First-principles data

Q: What does DFT-r2SCAN give for ZrTiPd$_{2}$Cu$_{2}$In$_{2}$ [P$\bar{4}$m2, No. 115]?
A: The ε$_{2}$^inter(3 eV) is 13 and the ε$_{2}$^inter(5 eV) is 10.

Task: estimate the DFT-r2SCAN result for intermetallic Ni$_{9}$Zn$_{2}$Sn [P4/mmm, No. 123].
Answer: ε$_{2}$^inter(0.5 eV) 62, ε$_{2}$^inter(0.75 eV) 73, ε$_{2}$^inter(1 eV) 68, ε$_{2}$^inter(1.25 eV) 47, ε$_{2}$^inter(1.5 eV) 31 and ε$_{2}$^inter(2 eV) 20

Task: estimate the DFT-r2SCAN result for intermetallic MoPd$_{5}$Cu$_{4}$ [P4/mmm, No. 123].
Answer: ε$_{2}$^inter(3 eV) 13 and ε$_{2}$^inter(5 eV) 6.7

Task: estimate the DFT-r2SCAN result for Heusler Pd$_{2}$MnAl [Fm$\bar{3}$m, No. 225].
Answer: ε$_{2}$^inter(3 eV) 7.2 and ε$_{2}$^inter(5 eV) 9.0

Task: estimate the DFT-r2SCAN result for intermetallic Ba$_{2}$Rh$_{2}$Sn$_{3}$ [C2/m, No. 12].
Answer: ε$_{2}$^inter(3 eV) 10 and ε$_{2}$^inter(5 eV) 7.3

Task: estimate the DFT-r2SCAN result for nickel gallium arsenide (Ni$_{7}$GaAs$_{2}$) [I4/mmm, No. 139].
Answer: ε$_{2}$^inter(0.5 eV) 56, ε$_{2}$^inter(0.75 eV) 46, ε$_{2}$^inter(1 eV) 63, ε$_{2}$^inter(1.25 eV) 42, ε$_{2}$^inter(1.5 eV) 30 and ε$_{2}$^inter(2 eV) 18

Q: What does DFT-r2SCAN give for Pd6AuBi2 [C2/m]?
A: The ε$_{2}$^inter(3 eV) is 13 and the ε$_{2}$^inter(5 eV) is 7.0.

Task: estimate the DFT-r2SCAN result for intermetallic Sr$_{4}$AuGa$_{3}$ [Pmm2, No. 25].
Answer: ε$_{2}$^inter(0.5 eV) 58, ε$_{2}$^inter(0.75 eV) 31, ε$_{2}$^inter(1 eV) 20, ε$_{2}$^inter(1.25 eV) 15, ε$_{2}$^inter(1.5 eV) 17 and ε$_{2}$^inter(2 eV) 9.5

Task: estimate the DFT-r2SCAN result for intermetallic Zr$_{4}$In$_{3}$ [P6/mmm, No. 191].
Answer: ε$_{2}$^inter(3 eV) 13 and ε$_{2}$^inter(5 eV) 13

Q: What does DFT-r2SCAN give for Ti3TcZn2 [P4/mmm]?
A: The ε$_{2}$^inter(3 eV) is 20 and the ε$_{2}$^inter(5 eV) is 8.1.

Q: What does DFT-r2SCAN give for stannite Cu$_{2}$CdSnSe$_{4}$?
A: The ε$_{2}$^inter(0.5 eV) is 3.7, the ε$_{2}$^inter(0.75 eV) is 3.6, the ε$_{2}$^inter(1 eV) is 4.3, the ε$_{2}$^inter(1.25 eV) is 6.3, the ε$_{2}$^inter(1.5 eV) is 8.3 and the ε$_{2}$^inter(2 eV) is 4.3.

Task: estimate the DFT-r2SCAN result for intermetallic Sc$_{3}$Ir$_{2}$ [P$\bar{3}$m1, No. 164].
Answer: ε$_{2}$^inter(3 eV) 11 and ε$_{2}$^inter(5 eV) 12

Task: estimate the DFT-r2SCAN result for intermetallic MgTaPd$_{2}$ [P4/mmm, No. 123].
Answer: ε$_{2}$^inter(0.5 eV) 36, ε$_{2}$^inter(0.75 eV) 39, ε$_{2}$^inter(1 eV) 40, ε$_{2}$^inter(1.25 eV) 35, ε$_{2}$^inter(1.5 eV) 25 and ε$_{2}$^inter(2 eV) 16

Task: estimate the DFT-r2SCAN result for Th$_{2}$CH$_{2}$ [P$\bar{3}$m1, No. 164].
Answer: ε$_{2}$^inter(3 eV) 5.2 and ε$_{2}$^inter(5 eV) 4.1

Task: estimate the DFT-r2SCAN result for intermetallic Sc$_{3}$AgAl$_{2}$ [P4/mmm, No. 123].
Answer: ε$_{2}$^inter(3 eV) 9.7 and ε$_{2}$^inter(5 eV) 6.0

Task: estimate the DFT-r2SCAN result for LaAu3Al4 [P4/mmm].
Answer: ε$_{2}$^inter(0.5 eV) 60, ε$_{2}$^inter(0.75 eV) 32, ε$_{2}$^inter(1 eV) 26, ε$_{2}$^inter(1.25 eV) 24, ε$_{2}$^inter(1.5 eV) 14 and ε$_{2}$^inter(2 eV) 9.1